First-principles data

According to rev-vdW-DF2 + harmonic transition-state theory, C out-diffusion at Si-terminated ZrSi2(021) (axes c < a < b, 1.6 C atoms/nm², from its most stable site 2.58 to 5.16 Å deep to that up to 2.58 Å deep) (remark: not checked against measurements) has a base-10 logarithm of the rate constant in s⁻¹ at 200 °C of 4.4, a base-10 logarithm of the rate constant in s⁻¹ at 300 °C of 5.9 and a base-10 logarithm of the rate constant in s⁻¹ at 400 °C of 7.0.
According to rev-vdW-DF2 + harmonic transition-state theory, inward diffusion of N at the Si/Ti-terminated C54-TiSi2(131) surface (axes a < b < c, the most weakly bound atom of an adsorbed layer of 9.5 N atoms/nm² (7 per cell), with the others left on the surface, from its most stable site on the surface to that up to 2.15 Å deep) (remark: not checked against measurements; the layer reconstructs the surface, and other reconstructions may be lower; a lower route may have been missed) has a base-10 logarithm of the rate constant in s⁻¹ at 200 °C of -4.5, a base-10 logarithm of the rate constant in s⁻¹ at 300 °C of -1.5 and a base-10 logarithm of the rate constant in s⁻¹ at 400 °C of 0.7.